formula & space group & functional & ΔE$_{f}$ [eV/atom] \\
\hline
trigonal N$_{2}$TaZr & P-3m1, no. 164 & PBEsol & -1.33 \\